DFT results

formula & space group & system & theory & remark & magnetic moment per atom [μB per atom] \\
\hline
Al$_{2}$RhCo & P4/mmm & on the lattice of RuRhAl2 & DFT-LDA & - & 0.00 \\
TiMnPSb & P3m1 & at 2 GPa & DFT (PBEsol) & - & 0.68 \\
ZrVCN & P3m1 & - & DFT (PBE) & - & 0.14 \\
Sr3Fe2O5Br2 & I4/mmm & - & hybrid DFT (HSE06) & not the ground state & 0.83 \\